{"formula": "β-Si3N4", "sg": "P63/m", "case": "interstitial Pt, charge +1, spin 1/2, about Ci symmetry, nucleus: Pt with 6 N at 2.40 to 2.67 Å, part of the defect and with the most spin", "xc": "DFT-HSE06", "remark": "transition-metal guests' couplings missed their lab check; much of the isotropic part may be the PAW potential's error; the orbital term is left out, and may be large", "smallest-magnitude principal value of the ¹⁹⁵Pt hyperfine tensor [MHz]": -2095, "principal component of A(¹⁹⁵Pt) with the middle absolute value [MHz]": -2120, "largest-magnitude principal value of the ¹⁹⁵Pt hyperfine tensor [MHz]": -2931, "core-polarization part of the isotropic ¹⁹⁵Pt hyperfine coupling [MHz]": -1440}